DFT results

low-cristobalite SiO2(101) with 4.9 single silanol groups per square nanometre, reaction O-AlMe2* + N2O → O-AlMe(OMe)* + N2 (oxidant's insertion; following O-H* + AlMe3 → O-AlMe2* + CH4; the grafted Al is bonded to one O and one OH of the surface), 1.63 nm² supercell | transition-state theory on ωB97M-V//r²SCAN+rVV10 (remark: not checked against measurements) | log10 of the reaction rate per free site in s⁻¹ from the gas at 1 Torr and 100 °C: -18.1 | log10 of the reaction rate per free site in s⁻¹ from the gas at 1 Torr and 200 °C: -13.5 | log10 of the reaction rate per free site in s⁻¹ from the gas at 1 Torr and 300 °C: -10.5 | log10 of the reaction rate per free site in s⁻¹ from the gas at 1 Torr and 400 °C: -8.4 | log10(k/s⁻¹) from the adsorbed state at 100 °C: -12.1 | log10(k/s⁻¹) from the adsorbed state at 200 °C: -6.8
Si0.5Ge0.5(100)-2×1 with one H saturating the dangling bond of each dimer atom, etch step (*Ge)(*GeH)(*Si)SiH + HF(g) → (*GeH)(*Si)SiHF + *GeH (HF breaking the Si-Ge back bond), Si site with initial bond lengths Si–H 1.49 Å, Si–Si 2.36 Å, Si–Ge 2.40 and 2.45 Å, cleavage of the 2.40 Å bond, 1.22 nm² surface cell | transition-state theory on HSE06-D3(BJ)//r²SCAN+rVV10 with a ωB97M-V cluster correction (remark: r2SCAN+rVV10 missed its lab check on barriers; one random arrangement of the alloy) | log10 of the reaction rate per free site in s⁻¹ from the gas phase at 1 Torr and 25 °C: -21.6 | log10 of the reaction rate per free site in s⁻¹ from the gas phase at 1 Torr and 250 °C: -10.9 | log10 of the reaction rate per free site in s⁻¹ from the gas phase at 1 Torr and 600 °C: -5.2 | log10(k/s⁻¹) for barrier crossing from the adsorbed state at 25 °C: -15.4 | log10(k/s⁻¹) for barrier crossing from the adsorbed state at 250 °C: -3.6
silicon (100) surface in the 2×1 reconstruction with one chlorine atom at each end of every dimer, etch step (*Si)2(*SiCl)CCl + HCl(g) → (*Si)(*SiCl)CHCl + *SiCl (HCl breaking the C-Si back bond; C in place of the reacting Si atom), cell area 1.18 nm² | transition-state theory on HSE06-D3(BJ)//r²SCAN+rVV10 (remark: r2SCAN+rVV10 missed its lab check on barriers; a higher saddle may lie on the way) | log10 of the reaction rate per free site in s⁻¹ from the gas phase at 1 Torr and 25 °C: -27.3 | log10 of the reaction rate per free site in s⁻¹ from the gas phase at 1 Torr and 250 °C: -14.5 | log10 of the reaction rate per free site in s⁻¹ from the gas phase at 1 Torr and 600 °C: -7.5 | log10(k/s⁻¹) for barrier crossing from the adsorbed state at 25 °C: -21.4 | log10(k/s⁻¹) for barrier crossing from the adsorbed state at 250 °C: -7.6
β-phase Si3N4 (0001) surface functionalized with NH2 at 6.0 groups/nm² and NH at 6.0 groups/nm², etch step (*N)2(*NH)Si(OH) + HF(g) → (*N)2SiF(OH)···*NH2 (HF adding across the Si-N back bond (to *NH)), cell area 1.50 nm² | transition-state theory on HSE06-D3(BJ)//r²SCAN+rVV10 with a ωB97M-V cluster correction (remark: r2SCAN+rVV10 missed its lab check on barriers; a higher saddle may lie on the way) | log10 of the reaction rate per free site in s⁻¹ from the gas phase at 1 Torr and 250 °C: -5.1 | log10 of the reaction rate per free site in s⁻¹ from the gas phase at 1 Torr and 600 °C: -2.1 | log10(k/s⁻¹) for barrier crossing from the adsorbed state at 25 °C: -11.4 | log10(k/s⁻¹) for barrier crossing from the adsorbed state at 250 °C: -1.3 | log10(k/s⁻¹) for barrier crossing from the adsorbed state at 600 °C: 4.0